First-principles data

According to r²SCAN+rVV10, WCl6/anatase-TiO2(101), clean surface (associative (non-dissociative) adsorption at 0.86 nm⁻²) (remark: at best metastable, as a reacted form is lower in r2SCAN+rVV10) has a shortest bond from adsorbate Cl to surface Ti of 2.92 Å and a largest change in d(W–Cl) from the free to the adsorbed molecule of -0.039 Å.